Simulation summary

[r2SCAN+rVV10] wurtzite AlN co-doped with Ca (16.7% of cation sites) and Si (16.7% of cation sites), (0001) film at +2% biaxial strain, one quasi-random Al32Ca8Si8N48 cell, uniform polarization reversal through the layered hexagonal structure: volume per cation at the transition state = 20.59 Å^3, axial ratio c/a at the transition state = 1.393, calculated energy band gap (at the transition state) = 2.9 eV
[RPBE] Ru grain boundary diffusion along the Σ9 (221)[1-10] symmetric tilt boundary in fcc Rh (remark: the same calculation in r2SCAN missed its lab check): migration energy of the Ru–vacancy pair on Rh sites along [1-10] = 0.95 eV, migration energy of the Ru–vacancy pair on Rh sites along [11-4] = 0.96 eV, migration energy of the Ru interstitial or interstitialcy along [1-10] = 0.91 eV, migration energy of the Ru interstitial or interstitialcy along [11-4] = 1.25 eV
[r2SCAN on HSE06 geometries] hexagonal La2O3 [P-3m1], Cu on La's site, charge +2, spin 1, about C1 symmetry, nucleus: La with 7 O at 2.29 to 2.70 Å, 2.69 Å from the atom with the most spin (remark: a lower, rearranged state exists): atomic spin population (Voronoi partitioning) = 0.011 electrons
[optB88-vdW//rev-vdW-DF2] reaction Ru(dmbd)(CO)3* → Ru(dmbd)(CO)2* + CO* on Al-terminated RuAl(100) precovered with 22.3 Ru per nm², 1.61 nm² cell, dmbd: 2,3-dimethylbutadiene (remark: the same calculation in rev-vdW-DF2 missed its lab check on clean surfaces' barriers; the search may have missed a lower arrangement of the layer; it binds differently on the clean surface): E_TS(covered) − E_TS(clean), both relative to the gas phase = -4.40 eV
[r2SCAN on r2SCAN+rVV10 geometries] clean anatase TiO2(101), F atom (bonded to Cl, and to Ti of the surface; one of 2 alike) of intact adsorbed ClF3, coverage 0.86 per nm² (remark: at best metastable, as a reacted form is lower): Bader effective charge of fluorine in the ground state = -0.52 e
[DD-PBE0 on HSE06 geometries] GaP, Cu atom occupying a Ga lattice site, charge 0, spin 1, about C3v symmetry, nucleus: P with 1 Cu at 2.27 Å and 3 Ga at 2.34 Å, 2.27 Å from the atom with the most spin (remark: sensitive to the k-mesh; rough, as it's sensitive to the k-mesh; the isotropic part lacks core polarization): isotropic ³¹P hyperfine coupling constant = -6.62 MHz, ³¹P anisotropic hyperfine coupling constant b (A∥ = a + 2b) = -5.00 MHz
[rev-vdW-DF2//r2SCAN+rVV10] amorphous Al2O3 with no adsorbates or capping groups, etch step *AlBr + HBr(g) → *AlBr-Br + H (on 1 Br) (HBr splitting its H-Br bond; once the site has reacted with 1 HBr), at a site with one Al that starts bonded to O at 1.71, O at 1.79, O at 1.82 and Br at 2.27 Å, 1.11 nm² cell (remark: not checked against measurements; one patch of a glass that a learned potential made; other bonds change too): E_product,min − E_reactants for the same dissociation, product bonding not necessarily as written = -0.35 eV
[r2SCAN] GaN, B atom occupying a Ga lattice site adjacent to interstitial Be, charge 0, C1 but nearly Cs symmetry, local vibrational mode: the 2nd highest of 13: change in harmonic wavenumber when the defect's boron-11 atom is replaced by boron-10 = 31.0 1/cm